Compound; Space group; Method; Average volume per atom [Å³/atom]
In₅GaAs₆; Cm, no. 8; AM05; 27.9